First-principles data

r²SCAN+rVV10 run on amorphous Al2O3 with 7.2 OH per nm², reaction O-H* + MoOF4 → O-MoOF3* + HF at a full inhibitor layer of (dimethylamino)trimethylsilane (bound by SiMe3(NMe2) + H* → SiC3H9* + C2H7N; 2.7 per nm²), 1.11 nm² cell (remark: one patch of a glass that a learned potential made; the slab has a lower form) finished: H–F distance between the reacting atoms in the transition state = 1.19 angstrom, Mo–O distance between the reacting atoms in the transition state = 1.93 angstrom, O–H distance between the reacting atoms in the transition state = 1.18 angstrom, Mo–F distance between the reacting atoms in the transition state = 2.29 angstrom